α-AlF3(01-12) with one extra AlF3 formula unit, reaction Al(dmae)3* → Al(dmae)3(g) (dmae = 2-dimethylaminoethoxide) at the added Al atom (originally bonded to 5 F), 1.92 nm² supercell by ωB97M-V//r2SCAN+rVV10 (remark: not checked against measurements) => E_des of the etch product 5.18 eV
β-ZrF4(100) with one added ZrF4 unit, reaction Zr(DME)* + 4 F* → ZrF4(DME)(g) (DME = 1,2-dimethoxyethane) at the added Zr atom (originally bonded to 6 F), 1.54 nm² cell by HSE06-D3(BJ)//r2SCAN+rVV10 (remark: not checked against measurements) => E_des of the etch product 2.56 eV